Task: estimate the PBEsol result for CsRbCd2Br6 (space group Fm-3m) (remark: doubtful: the cell and its end members may not have kept one structure).
Answer: CsCdBr3–RbCdBr3 mixing energy (Pm-3m endmembers as reference) 0.134 meV per atom